RPBE-D3(0) on r2SCAN+rVV10 geometries run on one S atom on free-standing single-layer 1H-WSe2 with an opposite-face Se divacancy of minimal separation (remark: r2SCAN+rVV10 missed the one such barrier measured; bonds of the sheet break open; only between two bound sites, not for getting free; assumes that the spin changes freely; leaving the opening costs more; partly strain, at r2SCAN+rVV10's lattice constant) finished: penetration barrier through the sheet from the landing site = 2.25 eV
rev-vdW-DF2//r2SCAN+rVV10 run on SiMe2(NMe2)2 adsorbed on bare monoclinic HfO2(001), molecular adsorbate, areal density 0.95 nm⁻² (remark: not checked against measurements; the surface is metastable, as it has a lower form; a bond of the surface opens) finished: ΔE_ads (negative means binding) = -1.63 eV
HSE06 run on c-boron nitride, C–C complex (C_N–C_N), charge -1, spin 1/2, about C2v symmetry, nucleus: B with 3 N at 1.56 to 1.59 Å and 1 C at 1.61 Å, 1.61 Å from the atom with the most spin, mean of 2 alike finished: C_Q(¹¹B) = -0.88 MHz, asymmetry of the EFG tensor = 0.38, site spin magnetisation (Voronoi-cell integration) = 0.069 electrons, site-projected net spin of s character (PAW sphere) = 0.010 electrons, integrated p spin density inside the atomic PAW sphere = 0.048 electrons
r2SCAN+rVV10//rev-vdW-DF2 run on solid Ca(C9H10BN6)2 (C9H10BN6 has SMILES c1cnn([BH-](n2cccn2)n2cccn2)c1), molecular solid, P21/c, 4 f.u. per primitive cell, assumed isostructural with the strontium analogue (remark: the same calculation in rev-vdW-DF2 missed its lab check on differences between like compounds) finished: molar enthalpy of sublimation at T = 298 K = 162.0 kJ/mol
ωB97M-V//ωB97X-D3(BJ) run on gas-phase dissociation Se(NMe2)(OH)⁺ → Se(OH) + NMe2⁺ (rearranged) (remark: not checked against measurements) finished: dissociation energy at 0 K = 0.21 eV
r2SCAN+rVV10 run on hydroxylated m-ZrO2(001) at a bridging OH coverage of 7.5 nm⁻², surface O atom (bonded to H and 2 Zr; accepting an H bond from O, donating an H bond to O; 0.2 Å below the adsorbate-free surface's top heavy atom) beside reacted acetylacetone (enol) (split into C5H7O2 (on Zr) and H (on O)), adsorbed at an areal density of 0.93/nm² (remark: other products may be lower) finished: bond length d(O-H) = 1.01 Å, shortest O–Zr bond = 2.14 Å, longest O–Zr bond = 2.15 Å, H···A distance as acceptor A in O–H···A = 1.76 Å, H-bond distance between its own H and the accepting O atom = 1.60 Å
r²SCAN run on amorphous multicomponent oxide with In, Ga and Zn cations in a mole ratio of 4:1:1, O atom (bonded to 4 In; 2.89 Å from the defect) at an O vacancy holding two H (charge +2; as one H on metal and a hydroxyl; the missing O was bonded to 3 In and 1 Zn; nearest metals In at 2.1 Å, In at 2.3 Å, Zn at 2.3 Å, In at 2.6 Å and Ga at 3.3 Å) (remark: such values missed their lab check; a learned potential made the glass) finished: ¹⁷O quadrupolar coupling constant C_Q = -1.61 MHz, asymmetry η_Q of the quadrupole coupling tensor = 0.70
r2SCAN+rVV10 run on bilayer of MoSiGeN4 (N-Ge-N-Mo-N-Si-N from the bottom) on MoSiGeN4 (N-Si-N-Mo-N-Ge-N from the bottom) with its upper layer shifted 5/12 of the cell's long diagonal from AbBcBbA AbBcBbA stacking, sites lettered from the bottom, anions in capitals, AbBcBbA BcCaCcB is at 1/3 (remark: not checked against measurements) finished: ΔE relative to AbBcBbA BcCaCcB stacking = 8.57 meV per unit cell, interlayer separation measured between the facing planes of atoms = 2.889 Å, dipole potential step (upper vacuum relative to lower vacuum) = 61.2 mV
rev-vdW-DF2 run on step SiH4* + I* → SiH3* + HI* on Si-terminated NbSi2(10-12) at a pre-existing I coverage of 5.2 per nm², slab area 1.53 × 10⁻¹⁴ cm² per cell (remark: the barrier may be too high, as the path starts above the reactants' lowest state; the layer rearranges into a higher form than its reference, and a lower one may exist) finished: Si-H bond length in the transition state (breaking bond) = 2.32 Å, H–I distance in the transition state, forming bond = 1.74 Å, ν‡ (magnitude of the imaginary frequency, fixed slab) = 144 cm⁻¹, total net Bader charge of the adsorbed species in the TS geometry = -0.39 e, change in forward activation energy on including zero-point energy = -0.04 eV
transition-state theory with Eckart tunneling on CCSD(T)//ωB97X-D3(BJ) run on the gas-phase ligand exchange MoO2(CH3)Cl + Al(CH3)3 → MoO2(CH3)2 + Al(CH3)2Cl (remark: not checked against measurements; part of the path wasn't followed, so the barrier may be higher; overstated, as the saddle lies below the reactants; its basis overbinds saddles with such heavy atoms, so the barrier is probably too low) finished: log10 k at 100 °C (high-pressure limit, k in cm³ molecule⁻¹ s⁻¹) = -10.1, log10 k at 200 °C (high-pressure limit, k in cm³ molecule⁻¹ s⁻¹) = -11.1, log10 k at 300 °C (high-pressure limit, k in cm³ molecule⁻¹ s⁻¹) = -11.8, log10 k at 400 °C (high-pressure limit, k in cm³ molecule⁻¹ s⁻¹) = -12.2
transition-state theory with Eckart tunneling on PBE0-D3(BJ)//ωB97X-D3(BJ) run on Ir(acac)(CO)2 + H2S → IrH(acac)(SH)(CO)2 (gas-phase oxidative addition), acac: acetylacetonate (remark: the same calculation in ωB97M-V missed its lab check on rates; may be far slower at low pressure) finished: log10 k at 100 °C (high-pressure limit, k in cm³ molecule⁻¹ s⁻¹) = -23.8, log10 k at 200 °C (high-pressure limit, k in cm³ molecule⁻¹ s⁻¹) = -21.6, log10 k at 300 °C (high-pressure limit, k in cm³ molecule⁻¹ s⁻¹) = -20.1, log10 k at 400 °C (high-pressure limit, k in cm³ molecule⁻¹ s⁻¹) = -19.0
r2SCAN with HSE06 band edges run on ordered In0.25Al0.75As [#215], Ta substitutional on Al (Ta_Al), ordered alloy, at the chemical-potential limit that minimizes the defect formation energy, μ_Ta = -0.93 eV and μ_Al = -0.91 eV referenced to the elements (remark: the defect may not keep this charge in a larger cell; not checked against measurements) finished: defect formation energy at the valence band maximum (q = -2) = 7.62 eV
r²SCAN run on wurtzite zinc oxide, Ru substitutional on Zn (Ru_Zn), spin-polarized, total moment 0 μB at charge state +2 and 1 μB at charge state +1, not the lowest-energy structure but a metastable one at charge state +1 (remark: a lower electronic state was found; such barriers missed their lab check, and real ones can be far lower) finished: classical hole-capture energy barrier from the crossing of the configuration-coordinate curves, initial charge +1 = 0.00 eV
HISS run on diamond cubic silicon, Ni–Al complex (Ni_i–Al_Si), total spin moment of 1 μB in the 0 charge state and 0 μB in the -1 charge state (remark: such values missed their lab check) finished: relaxation energy in charge state 0, from the equilibrium geometry of charge state -1 = 0.13 eV, Huang–Rhys factor for lattice relaxation after the charge-state change -1 → 0, evaluated in charge state 0 = 8.3, effective vibrational quantum ħΩ at charge 0 along the generalized coordinate Q between charge states 0 and -1 = 16 meV, relaxation energy in charge state -1, from the equilibrium geometry of charge state 0 = 0.13 eV, Huang–Rhys factor for lattice relaxation after the charge-state change 0 → -1, evaluated in charge state -1 = 8.0, effective vibrational quantum ħΩ at charge -1 along the generalized coordinate Q between charge states 0 and -1 = 16 meV
r²SCAN run on oxygen vacancy in amorphous mixed In–Sb oxide, metal ratio In:Sb = 5:1, E_F − E_CBM = 0, Δμ = 0 with respect to ½O2 (remark: a learned potential made the glass; not checked against measurements) finished: standard deviation of the defect formation energy across sites (q = +2) = 0.64 eV
binary-encounter-Bethe (BEB) theory on G0W0 levels//ωB97X-D3(BJ) run on gaseous SnO(OH)2, name: dihydroxooxotin (remark: not checked against measurements) finished: k_iz (Maxwellian, T_e = 2 eV) = 1.8e-16 m³/s, k_iz (Maxwellian, T_e = 3 eV) = 1.6e-15 m³/s, k_iz (Maxwellian, T_e = 5 eV) = 1.1e-14 m³/s, k_iz (Maxwellian, T_e = 10 eV) = 6e-14 m³/s